First-principles data

pristine am-InGaZnO4 surface, C atom (in C5H5Mg; bonded to H and 2 C) of reacted MgCp2 (split into C5H5Mg (on O and Zn) and C5H5 (on In)), coverage 0.86 per nm² / r2SCAN on r2SCAN+rVV10 geometries (remark: one small patch, and a learned potential made the glass; other products may be lower) / C Bader charge (ground state) -0.18 e / C Bader charge (core-hole state, incl. hole charge) -1.26 e / ΔN_Bader of the adsorbate (core-hole state minus ground state, overestimates charge transfer) 0.21
amorphous SiO2 with 4.1 OH per nm², reaction O-H* + Hf(NMe2)4 → O-Hf(NMe2)3* + HNMe2 (Hf(NMe2)4 = tetrakis(dimethylamido)hafnium) at a full inhibitor layer of tris(dimethylamino)(methyl)silane (bound by SiMe(NMe2)3 + H* → SiC5H15N2* + C2H7N; 1.4 per nm²), 1.45 nm² cell, gas at 10 Pa / transition-state theory on r2SCAN+rVV10 (remark: not checked against measurements; one patch of a glass that a learned potential made; the slab has a lower form; with estimated vibrations) / log10 of the net turnover frequency in s⁻¹ at 150 °C, neglecting competing reactions -2.3 / log10 of the net turnover frequency in s⁻¹ at 250 °C, neglecting competing reactions -3.0 / log10 of the net turnover frequency in s⁻¹ at 350 °C, neglecting competing reactions -3.4